First-principles data

crystal; symmetry; theory; remark; highest phonon wavenumber at q = 0 (without LO–TO splitting) [1/cm]
MnNiSeTe; P3m1; PET-OMat-S (machine-learned potential); without LO-TO splitting; 178
NiCuAl2; P4/mmm; DFT (PBEsol); without LO-TO splitting; 359
BaPbS2; R-3m; SevenNet-0 (machine-learned potential); without LO-TO splitting; 230
TaNbMo3; R3m; DFT (PBE); without LO-TO splitting; 237
CoNi2Cu; Pmm2; DFT (PBEsol); without LO-TO splitting; 290
K2PbSiTe4; C2/m; PET-MAD-S 1.6 (machine-learned potential); without LO-TO splitting; 236
Ni3Cd2Sn2; C2/m; PET-OMat-S (machine-learned potential); without LO-TO splitting; 221
TaNbAsP; Imm2; PET-OMat-S (machine-learned potential); without LO-TO splitting; 367
TaMoC2; P-6m2; DFT (PBEsol); without LO-TO splitting; 731
Sc2TaNbN4; P-6m2; PET-MAD-S 1.6 (machine-learned potential); without LO-TO splitting; 682
ScCu2N2I; P-6m2; DFT (PBEsol); without LO-TO splitting; 431
In5P3As2; R3m; DFT (PBEsol); without LO-TO splitting; 323